Within ωB97M-V/SMD//B3LYP-D4, Si–N scission by HF2⁻(aq) at SiF2-NH in cyclo-SiF2NH(SiH2NH)3 (Si3N4 cluster model) (3 additional explicit H₂O, etchant at 1 mol L⁻¹, associative reaction path) (remark: this method missed its lab check) is found to have a Gibbs energy of the third transition state relative to the separated reactants (Si-O forms, 25 °C) of 20.5 kJ/mol, a Gibbs energy of the fourth intermediate relative to the separated reactants (adduct, 25 °C) of 6.8 kJ/mol, a Gibbs energy of the fourth transition state relative to the separated reactants (Si-N breaks and H transfer, 25 °C) of 14.3 kJ/mol and a Gibbs energy of the product complex relative to the separated reactants (25 °C) of -67.5 kJ/mol.